Task: estimate the r2SCAN on HSE06 geometries result for vanadium (V, which isn't a vacancy) on C's site in C [Fd-3m] (charge 0, spin 1/2, about D2d symmetry, nucleus: C with 4 C at 1.50 to 1.56 Å, 2.58 Å from the atom with the most spin, mean of 8 alike) (remark: in a test radical the isotropic part was over 25% off the all-electron value).
Answer: isotropic ¹³C hyperfine coupling a 27.0 MHz and axial ¹³C hyperfine coupling b (A∥ = a + 2b) 1.89 MHz

Task: estimate the r2SCAN on HSE06 geometries result for Mn substituting for Si (Mn_Si) in β-silicon carbide (3C polytype, charge -1, spin 2, about Cs symmetry, nucleus: C with 3 Si at 1.82 to 1.86 Å and 1 Mn at 2.01 Å, 2.01 Å from the atom with the most spin, mean of 2 alike) (remark: in a test radical the isotropic part was over 25% off the all-electron value).
Answer: isotropic ¹³C hyperfine coupling a -7.82 MHz and axial ¹³C hyperfine coupling b (A∥ = a + 2b) -1.22 MHz